{"formula": "Ag2SbF8(001) slab", "sg": "No. 12", "case": "8.8 Å thin film", "xc": "BEEF-vdW", "valence band maximum below the vacuum level [eV]": 7.52}
{"formula": "HfZrAg2", "sg": "No. 99", "xc": "AM05", "density of electronic states g(E) within roughly 0.4 eV on either side of the Fermi level [states/eV per atom]": 0.532}
{"formula": "TiRuP(10-10) slab", "sg": "No. 189", "case": "21.5 Å thin film", "xc": "r2SCAN+SOC", "calculated E_gap [eV]": 0.00, "measured": "bulk TiRuP (C22 (Fe2P type), P-62m): band gap = 0 eV (a metal, no gap)"}
{"formula": "BeZnTe2(010) slab", "sg": "No. 8", "case": "10.3 Å thin film", "xc": "r2SCAN+SOC", "remark": "doubtful: it includes the strain energy of another functional's geometry", "E_surf [J m-2]": 0.35}
{"formula": "Hf5Ru4In(110) slab", "sg": "No. 123", "case": "4.5 Å thin film", "xc": "GGA-PBEsol", "remark": "doubtful", "density of electronic states g(E) within roughly 0.2 eV on either side of the Fermi level [states/eV per atom]": 0.723}
{"formula": "Mg4Y5Ag", "sg": "No. 123", "case": "neutral Mg monovacancy (8-fold site), 40-atom host supercell", "xc": "r²SCAN", "mean outward relaxation of the nearest neighbours around the defect [Å]": -0.052, "maximum displacement of a host atom from its unrelaxed position [Å]": 0.076}
{"formula": "TiSi3C4", "sg": "No. 8", "xc": "PET-OMat-S+D3(BJ) (machine-learned potential)", "mean atomic volume [A^3/atom]": 10.9}
{"formula": "MnFeAl4", "sg": "P4/mmm", "xc": "GGA-PBEsol", "softest optical mode frequency at q = 0 (negative if unstable) [cm⁻¹]": 161.8}